Simulation summary

With DFT (r2SCAN), we obtain for the TaCoBaO$_{5}$ (010) surface in No. 15 (9.5 Å thick film) a maximum atom-resolved spin moment of 3.056 μ_B.